Calculated properties

| Formula | Space group | Case | Theory | Remark | Isotropic ²⁹Si hyperfine coupling a [MHz] | Axial ²⁹Si hyperfine coupling b (A∥ = a + 2b) [MHz] |
|---|---|---|---|---|---|---|
| 4H-SiC | - | carbon monovacancy neighboring scandium at the silicon position (V_C–Sc_Si), 4H polytype, charge -2, spin 1/2, on the hexagonal site of C and the quasi-cubic site of Si, about Cs symmetry, nucleus: Si with 4 C at 1.88 to 1.89 Å, 5.15 Å from the atom with the most spin, mean of 2 alike | DFT-HSE06 | the isotropic part lacks core polarization | -33.2 | -3.36 |
| Si-I | - | manganese interstitial neighboring a substitutional gold atom (Mn_i–Au_Si), charge -1, spin 5/2, about C3v symmetry, nucleus: Si with 4 Si at 2.32 to 2.44 Å and 1 Mn at 2.50 Å, 2.5 Å from the atom with the most spin, mean of 3 alike | DD-PBE0 on HSE06 geometries | sensitive to the k-mesh; the isotropic part lacks core polarization | 3.38 | 1.20 |
| beta-Si3N4 | P63/m | titanium at the silicon position neighboring boron at the silicon position (Ti_Si–B_Si), charge 0, spin 1/2, about Cs symmetry, nucleus: Si with 4 N at 1.70 to 1.78 Å, 1.78 Å from the atom with the most spin | r²SCAN on HSE06 geometries | the isotropic part lacks core polarization | 23.5 | 0.35 |